Calculated properties

r²SCAN + one-dimensional multiphonon theory with HSE06 coupling predicts that substitutional rhenium on the gallium site in gallium nitride (GaN) (M_tot = 2 μ_B at q = +2, M_tot = 1 μ_B at q = +1) (remark: from an extrapolated curve; other routes probably dominate; depends on where the coupling is taken; such values missed their lab check badly, and real capture can be far faster) has a direct non-radiative multiphonon capture cross-section for electrons at 300 K, defect initially in charge state +2 of 3.2e-15 cm².